## SiO2(101) (α-cristobalite, 4.9 single silanols/nm²), reaction O-Mg(C5H5)* + H2O2 → O-Mg(OOH)* + CpH (co-reactant's ligand exchange; following O-H* + MgCp2 → O-Mg(C5H5)* + CpH; the grafted Mg is bonded to one O and one OH of the surface), simulation box cross-sectional area: 1.63 nm2
transition-state theory on RPBE//r2SCAN+rVV10 results
remark: r2SCAN+rVV10 missed its lab check on barriers; a lower path may exist
log10 of the rate of crossing the barrier in s⁻¹ (from the gas at 1 Torr, per free site, 200 °C): 1.9
log10 of the rate of crossing the barrier in s⁻¹ (from the gas at 1 Torr, per free site, 300 °C): 1.9
log10 of the rate of crossing the barrier in s⁻¹ (from the gas at 1 Torr, per free site, 400 °C): 1.9
log10 of the rate constant of crossing the barrier in s⁻¹ (from the adsorbed state, 100 °C): 11.3
log10 of the rate constant of crossing the barrier in s⁻¹ (from the adsorbed state, 200 °C): 11.6

## I/Ge(100)-(2×1) with I-Ge-Ge-I dimers, etch step (*Ge)2(*GeI)GeI + HI(g) → (*Ge)(*GeI)GeI2 + *GeH (HI breaking the Ge-Ge back bond), simulation box with 1.28 nm² in-plane area
transition-state theory on r2SCAN+rVV10 results
remark: this method missed its lab check on barriers; a higher saddle may lie on the way; a lower path may exist
log10 of the rate of crossing the barrier in s⁻¹ (from the gas at 1 Torr, per free site, 25 °C): -34.5
log10 of the rate of crossing the barrier in s⁻¹ (from the gas at 1 Torr, per free site, 250 °C): -18.4
log10 of the rate of crossing the barrier in s⁻¹ (from the gas at 1 Torr, per free site, 600 °C): -9.7
log10 of the rate constant of crossing the barrier in s⁻¹ (from the adsorbed state, 25 °C): -28.9
log10 of the rate constant of crossing the barrier in s⁻¹ (from the adsorbed state, 250 °C): -11.5